formula  space group  system  theory  remark  result  expt.
BaSF₆  No. 5  -  PBEsol  doubtful  effective mass of electrons 2.40 m₀  -
spinel MgIn₂Se₄  -  -  HSE06  -  formation energy per atom -0.85 eV per atom  -
Ir-Pd-Cu-Ga compound IrPdCuGa  No. 216  ε_biax = -2% in the (001) plane  PET-MAD-S 1.6 (machine-learned potential)  -  volume per atom 13.3 Å³ per atom  -
KLiPdCl₆ (potassium lithium palladium chloride)  No. 149  under biaxial strain of -2.4% in the (11-20) plane, other dimensions fixed  PBEsol  without LO-TO splitting  ω_max(Γ) 357 cm⁻¹  -
LaZrBiO₆ (lanthanum zirconium bismuth oxide)  No. 149  -  r²SCAN  -  effective mass of electrons 0.63 m₀  -
Al₂WO₆ (aluminum tungsten oxide)  No. 162  -  PBEsol  -  lowest Γ-point phonon frequency excluding acoustic modes (imaginary reported as negative) 260.1 cm⁻¹; one-third of the trace of the high-frequency dielectric tensor 5.308; average lattice thermal conductivity at 300 K 22.74 W/m·K; phonon thermal conductivity perpendicular to the c-axis at 300 K 21.39 W/m·K; c-axis lattice thermal conductivity at 300 K 25.43 W/m·K; mean phonon thermal conductivity κ_ph at 300 K, excluding phonon-isotope scattering 22.97 W/m·K  -
Zr-Ga-Cd compound ZrGaCd₂  No. 139  -  HSE06  -  formation energy per atom -0.16 eV per atom  -
BaPtZn₂Ge (barium platinum zinc germanide)  No. 107  -  PBEsol  -  bulk resistivity at room temperature 26.4 μΩ cm  -
Ba₂MoO₄ (barium molybdenum oxide)  No. 139  -  PBEsol  -  calculated E_g 0.00 eV  -
Cd₂Mg₂STe₃  No. 156  -  PBEsol  -  volume per atom 31.0 Å³ per atom  -
Pt  No. 194  -  LDA+SOC  without LO-TO splitting  ω_max(Γ) 194 cm⁻¹  -
Rh2O3(II)-type In₂O₃  -  -0.75% uniaxial strain parallel to [010]  optB88-vdW  -  calculated E_g 1.04 eV  unstrained In2O3 (cubic, Ia-3): band gap 2.8 eV (direct)
Bi₄Se₃O₄  No. 38  -  SCAN+rVV10  doubtful: it includes the strain energy of another functional's geometry  formation energy per atom -0.83 eV per atom  -
Cu-In compound Cu₂In  No. 227  -  optB88-vdW  -  electronic density of states near the Fermi level (within about 0.2 eV) 0.263 states/eV per atom  -
MgCd3S2TeSe  Cm  -  r²SCAN  -  formation energy per atom -0.90 eV per atom  -
Mg3Pt2Ag  P4/mmm  -  r²SCAN+rVV10  -  volume per atom 16.1 Å³ per atom  -